DFT results

| formula | space group | system | theory | remark | result |
|---|---|---|---|---|---|
| monoclinic zirconia | P2_1/c, monoclinic | yttrium at the zirconium position complexed with magnesium at the zirconium position, defect charge of -1 | r2SCAN meta-GGA | - | Bader charge of one O atom 1.4 Å from the defect center -1.40 e; Bader charge of one O atom 1.7 Å from the defect center -0.76 e; Bader charge of one O atom 2.5 Å from the defect center -1.32 e; Bader charge of one O atom 2.7 Å from the defect center -1.38 e; average Bader charge of 2 O atoms 2.9 Å from the defect center (lower-valued of 2 types at that distance) -1.37 e; Bader charge of one O atom 2.9 Å from the defect center (higher value of the 2 types at that distance) -0.77 e |
| monoclinic hafnium oxide | P2_1/c, monoclinic | interstitial lithium complexed with tin at the hafnium position, charge +1, atom: O with 1 Li at 2.02 Å, 1 Sn at 2.15 Å and 3 Hf at 2.25 to 2.37 Å, 2.0 Å from the defect | r2SCAN meta-GGA | - | O Bader charge q (ground state) -1.37 e; shift in the QTAIM atomic charge of O from its value in the defect-free crystal -0.02 e |
| SiO2(101) (α-cristobalite, single SiOH: 4.9 nm⁻²) | - | O atom (in C10H10LaO3; bonded to O and C; one of 2 alike) of the adsorbed product of the step O-La(C5H5)2* + O3 → O-La(C5H5)(C5H5O3)* (earlier: LaCp3 binds at O-H and loses Cp as CpH), adsorbed at an areal density of 0.61/nm² | r2SCAN on r2SCAN+rVV10 geometries | the product may have lower forms; less sure, as electrons probably drifted into a level that the hole pulls down | Bader charge of O with the core hole (hole charge included) -0.28 e; ΔN_Bader of the adsorbate (core-hole state minus ground state, overestimates charge transfer) 0.09 |